DFT results

crystal	system	functional	remark	result
amorphous oxide of In and Ga in the atomic ratio 1:2	O atom (bonded to 1 In and 2 Ga; 2.95 Å from the defect) at an O vacancy (charge +2; the missing O was bonded to 2 Ga; nearest metals Ga at 1.9 Å, Ga at 2.7 Å, Ga at 2.8 Å, In at 2.8 Å and Ga at 3.1 Å)	LAK on r2SCAN geometries	such values missed their lab check; a learned potential made the glass	¹⁷O quadrupolar coupling constant C_Q 4.32 MHz
amorphous In-Ga-Zn oxide (In:Ga:Zn = 3:1:2)	O atom (bonded to 1 In, 1 Ga and 1 Zn; 3.26 Å from the defect) at interstitial H (charge -1; as a hydroxyl; nearest metals Zn at 2.4 Å, Zn at 2.5 Å, Ga at 2.9 Å, Ga at 3.2 Å and In at 3.3 Å)	DFT-r2SCAN	such values missed their lab check; a learned potential made the glass; it may ionize in a larger cell; metals trap two of the electrons, and in HSE06 such forms are almost never as stable as charge +1; includes a lasting rearrangement of the glass	¹⁷O quadrupolar coupling constant C_Q 4.95 MHz; asymmetry η_Q of the quadrupole coupling tensor 0.35
amorphous oxide of Ga and Zn in the atomic ratio 1:2	O atom (bonded to 1 Ga and 2 Zn; 3.78 Å from the defect) at interstitial H (charge -1; as a hydroxyl; nearest metals Zn at 2.5 Å, Ga at 2.5 Å, Zn at 2.6 Å, Zn at 2.7 Å and Zn at 3.0 Å)	HSE06 on r2SCAN geometries	such values missed their lab check; a learned potential made the glass; metals trap two of the electrons, and in HSE06 such forms are almost never as stable as charge +1; includes a lasting rearrangement of the glass	¹⁷O quadrupolar coupling constant C_Q 4.02 MHz
amorphous oxide of Ga and Zn in the atomic ratio 1:5	O atom (bonded to 5 Zn; 2.42 Å from the defect) at an O vacancy holding one H (charge +1; as H on metal; the missing O was bonded to 4 Zn; nearest metals Zn at 1.9 Å, Zn at 2.0 Å, Zn at 2.0 Å, Zn at 2.4 Å and Zn at 3.1 Å)	DFT-r2SCAN	such values missed their lab check; a learned potential made the glass	¹⁷O quadrupolar coupling constant C_Q 1.50 MHz; asymmetry η_Q of the quadrupole coupling tensor 0.62
amorphous multicomponent oxide with In, Ga and Zn cations in a mole ratio of 5:1:6	O atom (bonded to 2 In and 1 Zn; 1.87 Å from the defect) at interstitial H (charge -1; as a hydroxyl; nearest metals Zn at 2.3 Å, Zn at 2.6 Å, In at 2.7 Å, In at 2.9 Å and In at 2.9 Å)	HSE06 on r2SCAN geometries	such values missed their lab check; a learned potential made the glass; it may ionize in a larger cell; metals trap two of the electrons, and in HSE06 such forms are almost never as stable as charge +1; includes a lasting rearrangement of the glass	¹⁷O quadrupolar coupling constant C_Q 4.25 MHz
amorphous oxide of In and Ga in the atomic ratio 1:1	O atom (neighbours Ga at 1.84 Å (which has 4 O), In at 2.08 Å (5 O), In at 2.14 Å (5 O); 3.66 Å from the defect) at an O vacancy (charge +2; the missing O was bonded to 1 In and 2 Ga; nearest metals Ga at 1.7 Å, Ga at 1.8 Å, In at 2.1 Å, Ga at 2.9 Å and Ga at 3.2 Å)	LAK on r2SCAN geometries	such values missed their lab check; a learned potential made the glass; includes a lasting rearrangement of the glass	¹⁷O quadrupolar coupling constant C_Q 5.32 MHz; asymmetry η_Q of the quadrupole coupling tensor 0.35
amorphous Ga2O3	O atom (bonded to 3 Ga at 1.86 to 1.98 Å), non-defective cell, melt-quench realization 8	r2SCAN with semicore states	such values missed their lab check; a learned potential made the glass	¹⁷O quadrupolar coupling constant C_Q 4.21 MHz
amorphous multicomponent oxide with In, Ga and Zn cations in a mole ratio of 2:1:2	O atom (bonded to 2 Ga and 2 Zn; 3.90 Å from the defect) at an O vacancy (charge 0; the missing O was bonded to 2 In and 1 Zn; nearest metals In at 1.9 Å, Zn at 2.3 Å, Zn at 2.6 Å, In at 2.7 Å and Zn at 3.2 Å)	HSE06 on r2SCAN geometries	such values missed their lab check; a learned potential made the glass; it may ionize in a larger cell	¹⁷O quadrupolar coupling constant C_Q 1.81 MHz
amorphous In-Ga-Zn oxide (In:Ga:Zn = 10:1:1)	O atom (bonded to 3 In and 1 Ga; 3.79 Å from the defect) at two interstitial H from a split H2 (charge 0; as one H on metal and a hydroxyl; the metals nearest to either H are In at 1.9 Å, In at 2.0 Å, In at 2.5 Å, In at 2.6 Å and In at 2.7 Å)	HSE06 on r2SCAN geometries	such values missed their lab check; a learned potential made the glass	¹⁷O quadrupolar coupling constant C_Q 3.09 MHz
amorphous In-Zn oxide (In:Zn = 2:1)	O atom (bonded to 4 In at 2.11 to 2.28 Å) (the lower in coupling of 2 such), defect-free, quenched sample 4	LAK on r2SCAN geometries	such values missed their lab check; a learned potential made the glass	¹⁷O quadrupolar coupling constant C_Q 1.68 MHz
amorphous oxide of Ga and Zn in the atomic ratio 2:1	O atom (bonded to 2 Ga and 1 Zn at 1.85 to 1.99 Å), non-defective cell, melt-quench realization 5	LAK on r2SCAN geometries	such values missed their lab check; a learned potential made the glass	¹⁷O quadrupolar coupling constant C_Q 5.38 MHz
amorphous In2O3	O atom (bonded to 4 In; 3.78 Å from the defect) at an O vacancy (charge 0; the missing O was bonded to 4 In; nearest metals In at 1.9 Å, In at 2.1 Å, In at 2.3 Å, In at 2.8 Å and In at 3.9 Å)	DFT-r2SCAN	such values missed their lab check; a learned potential made the glass; the structure isn't a minimum in HSE06; it may ionize in a larger cell	¹⁷O quadrupolar coupling constant C_Q -2.05 MHz; asymmetry η_Q of the quadrupole coupling tensor 0.38
amorphous oxide of In and Ga in the atomic ratio 1:5	O atom (bonded to 1 In and 2 Ga at 1.81 to 2.22 Å), non-defective cell, melt-quench realization 3	LAK on r2SCAN geometries	such values missed their lab check; a learned potential made the glass	¹⁷O quadrupolar coupling constant C_Q -1.54 MHz
amorphous multicomponent oxide with In, Ga and Zn cations in a mole ratio of 1:3:6	O atom (bonded to 2 Ga and 2 Zn; 3.73 Å from the defect) at an O vacancy with one H 3.7 Å away (charge -1; as H on metal; the missing O was bonded to 1 Ga and 3 Zn; the metals nearest to the vacant site are Ga at 1.3 Å, Ga at 1.7 Å, Zn at 2.3 Å, Zn at 3.3 Å and Zn at 3.4 Å)	DFT-r2SCAN	such values missed their lab check; a learned potential made the glass; metals trap two of the electrons, and in HSE06 such forms are almost never as stable as charge +1	¹⁷O quadrupolar coupling constant C_Q 3.07 MHz; asymmetry η_Q of the quadrupole coupling tensor 0.51
amorphous multicomponent oxide with In, Ga and Zn cations in a mole ratio of 3:2:1	O atom (bonded to 3 In and 1 Zn; 3.31 Å from the defect) at interstitial H (charge -1; as H on metal; nearest metals Zn at 1.6 Å, In at 1.9 Å, In at 2.8 Å, Ga at 3.1 Å and In at 3.4 Å)	LAK on r2SCAN geometries	such values missed their lab check; a learned potential made the glass; usually not the lowest form at this charge; includes a lasting rearrangement of the glass	¹⁷O quadrupolar coupling constant C_Q 2.07 MHz
low-density amorphous InGaZnO4 (5.53 g/cm³)	O atom (bonded to 3 In; 2.94 Å from the defect) at an O vacancy with one H 3.2 Å away (charge -1; as H on metal; the missing O was bonded to 3 In and 1 Ga; the metals nearest to the vacant site are Zn at 1.4 Å, In at 1.8 Å, In at 2.3 Å, Ga at 3.0 Å and Ga at 3.5 Å)	HSE06 on r2SCAN geometries	such values missed their lab check; a learned potential made the glass; metals trap two of the electrons, and in HSE06 such forms are almost never as stable as charge +1; includes a lasting rearrangement of the glass	¹⁷O quadrupolar coupling constant C_Q 5.35 MHz
amorphous oxide of In and Zn in the atomic ratio 1:1	O atom (bonded to 3 In and 1 Zn; 3.41 Å from the defect) at interstitial H (charge -1; as H on metal; nearest metals Zn at 1.6 Å, In at 2.0 Å, Zn at 2.4 Å, Zn at 2.7 Å and Zn at 3.1 Å)	HSE06 on r2SCAN geometries	such values missed their lab check; a learned potential made the glass; usually not the lowest form at this charge; includes a lasting rearrangement of the glass; the sign means little, as η is near 1	¹⁷O quadrupolar coupling constant C_Q -1.33 MHz
amorphous multicomponent oxide with In, Ga and Zn cations in a mole ratio of 4:1:1	O atom (bonded to 4 In; 3.75 Å from the defect) at interstitial H (charge -1; as a hydroxyl; nearest metals In at 2.5 Å, In at 2.7 Å, In at 2.8 Å, In at 3.2 Å and In at 3.3 Å)	DFT-r2SCAN	such values missed their lab check; a learned potential made the glass; metals trap two of the electrons, and in HSE06 such forms are almost never as stable as charge +1; includes a lasting rearrangement of the glass	¹⁷O quadrupolar coupling constant C_Q 1.23 MHz; asymmetry η_Q of the quadrupole coupling tensor 0.75
amorphous oxide of In and Zn in the atomic ratio 1:2	O atom (bonded to 1 In and 3 Zn; 3.67 Å from the defect) at an O vacancy holding one H (charge +1; as H on metal; the missing O was bonded to 1 In and 3 Zn; nearest metals Zn at 1.9 Å, Zn at 1.9 Å, In at 2.4 Å, Zn at 2.8 Å and In at 3.0 Å)	HSE06 on r2SCAN geometries	such values missed their lab check; a learned potential made the glass; includes a lasting rearrangement of the glass	¹⁷O quadrupolar coupling constant C_Q 2.28 MHz
amorphous multicomponent oxide with In, Ga and Zn cations in a mole ratio of 3:1:1	O atom (bonded to 4 In; 3.20 Å from the defect) at an O vacancy (charge 0; the missing O was bonded to 4 In; nearest metals In at 1.8 Å, In at 2.1 Å, In at 2.4 Å, In at 2.6 Å and In at 3.8 Å)	DFT-r2SCAN	such values missed their lab check; a learned potential made the glass	¹⁷O quadrupolar coupling constant C_Q 2.72 MHz; asymmetry η_Q of the quadrupole coupling tensor 0.86
amorphous multicomponent oxide with In, Ga and Zn cations in a mole ratio of 1:4:1	O atom (bonded to 1 In and 2 Ga; 3.98 Å from the defect) at interstitial H (charge -1; as H on metal; nearest metals Ga at 1.8 Å, In at 1.9 Å, Ga at 2.2 Å, Ga at 3.2 Å and Ga at 3.3 Å)	HSE06 on r2SCAN geometries	such values missed their lab check; a learned potential made the glass; usually not the lowest form at this charge; includes a lasting rearrangement of the glass	¹⁷O quadrupolar coupling constant C_Q 5.53 MHz
amorphous oxide of In and Zn in the atomic ratio 1:3	O atom (bonded to 1 In and 3 Zn; 3.09 Å from the defect) at an O vacancy with one H 4.1 Å away (charge -1; as H on metal; the missing O was bonded to 1 In and 3 Zn; the metals nearest to the vacant site are In at 1.4 Å, Zn at 1.8 Å, Zn at 2.1 Å, Zn at 2.7 Å and Zn at 3.3 Å)	LAK on r2SCAN geometries	such values missed their lab check; a learned potential made the glass; it may ionize in a larger cell; metals trap two of the electrons, and in HSE06 such forms are almost never as stable as charge +1	¹⁷O quadrupolar coupling constant C_Q -2.48 MHz
amorphous oxide of In and Zn in the atomic ratio 1:5	O atom (bonded to 1 In and 3 Zn; 3.47 Å from the defect) at interstitial H (charge +1; as a hydroxyl; nearest metals Zn at 2.4 Å, Zn at 2.4 Å, Zn at 2.5 Å, Zn at 2.6 Å and Zn at 2.7 Å)	HSE06 on r2SCAN geometries	such values missed their lab check; a learned potential made the glass; includes a lasting rearrangement of the glass	¹⁷O quadrupolar coupling constant C_Q -3.20 MHz
amorphous oxide of In and Ga in the atomic ratio 2:1	O atom (bonded to 2 In and 2 Ga; 2.39 Å from the defect) at an O vacancy holding one H (charge -1; as H on metal; the missing O was bonded to 3 In and 1 Ga; nearest metals In at 1.9 Å, Ga at 2.1 Å, In at 2.1 Å, In at 2.6 Å and In at 3.3 Å)	DFT-r2SCAN	such values missed their lab check; a learned potential made the glass; the structure isn't a minimum in HSE06; it may ionize in a larger cell; metals trap two of the electrons, and in HSE06 such forms are almost never as stable as charge +1	¹⁷O quadrupolar coupling constant C_Q 1.85 MHz; asymmetry η_Q of the quadrupole coupling tensor 0.42
amorphous Ga-Zn oxide (Ga:Zn = 1:1)	O atom (bonded to 3 Ga and 1 Zn at 1.87 to 2.27 Å), defect-free, quenched sample 4	r2SCAN with semicore states	such values missed their lab check; a learned potential made the glass	¹⁷O quadrupolar coupling constant C_Q 3.11 MHz
amorphous multicomponent oxide with In, Ga and Zn cations in a mole ratio of 2:3:1	O atom (bonded to 1 In and 2 Ga at 1.85 to 2.13 Å), non-defective cell, melt-quench realization 8	r2SCAN with semicore states	such values missed their lab check; a learned potential made the glass	¹⁷O quadrupolar coupling constant C_Q 5.26 MHz
amorphous multicomponent oxide with In, Ga and Zn cations in a mole ratio of 2:1:3	O atom (bonded to 2 In and 2 Zn; 2.66 Å from the defect) at an O vacancy holding one H (charge -1; as H on metal; the missing O was bonded to 2 In and 2 Zn; nearest metals Zn at 1.8 Å, Zn at 1.9 Å, In at 2.4 Å, In at 3.1 Å and Zn at 3.5 Å)	HSE06 on r2SCAN geometries	such values missed their lab check; a learned potential made the glass; the structure isn't a minimum in HSE06; it may ionize in a larger cell; metals trap two of the electrons, and in HSE06 such forms are almost never as stable as charge +1	¹⁷O quadrupolar coupling constant C_Q -1.72 MHz
amorphous In-Ga oxide (In:Ga = 3:1)	O atom (of a hydroxyl; neighbours In at 2.16 Å (which has 6 O), In at 2.24 Å (4 O); H at 0.973 Å; 0.97 Å from the defect) at interstitial H (charge -1; as a hydroxyl; nearest metals In at 2.5 Å, Ga at 2.7 Å, In at 2.8 Å, In at 2.8 Å and In at 3.1 Å)	HSE06 on r2SCAN geometries	such values missed their lab check; a learned potential made the glass; metals trap two of the electrons, and in HSE06 such forms are almost never as stable as charge +1	¹⁷O quadrupolar coupling constant C_Q -6.54 MHz; asymmetry η_Q of the quadrupole coupling tensor 0.49
amorphous In-Ga-Zn oxide (In:Ga:Zn = 5:1:3)	O atom (bonded to 2 In and 1 Ga; 3.74 Å from the defect) at interstitial H (charge +1; as a hydroxyl; nearest metals Ga at 2.3 Å, In at 2.5 Å, Ga at 2.8 Å, In at 2.9 Å and Zn at 3.0 Å)	LAK on r2SCAN geometries	such values missed their lab check; a learned potential made the glass; includes a lasting rearrangement of the glass; the sign means little, as η is near 1	¹⁷O quadrupolar coupling constant C_Q -3.76 MHz
amorphous In-Ga-Zn oxide (In:Ga:Zn = 1:2:1)	O atom (bonded to 1 In and 2 Ga; 2.86 Å from the defect) at interstitial H (charge -1; as a hydroxyl; nearest metals In at 2.6 Å, In at 2.6 Å, Ga at 2.7 Å, Ga at 2.8 Å and Ga at 3.0 Å)	LAK on r2SCAN geometries	such values missed their lab check; a learned potential made the glass; metals trap two of the electrons, and in HSE06 such forms are almost never as stable as charge +1; includes a lasting rearrangement of the glass	¹⁷O quadrupolar coupling constant C_Q 4.14 MHz
amorphous oxide of In and Zn in the atomic ratio 5:1	O atom (neighbours Zn at 2.00 Å (which has 4 O), In at 2.03 Å (5 O), In at 2.23 Å (6 O), In at 2.39 Å (6 O); 2.11 Å from the defect) at an O vacancy (charge +2; the missing O was bonded to 4 In; nearest metals In at 1.8 Å, In at 2.4 Å, In at 2.9 Å, In at 3.0 Å and Zn at 3.2 Å)	HSE06 on r2SCAN geometries	such values missed their lab check; a learned potential made the glass	¹⁷O quadrupolar coupling constant C_Q -1.78 MHz; asymmetry η_Q of the quadrupole coupling tensor 0.18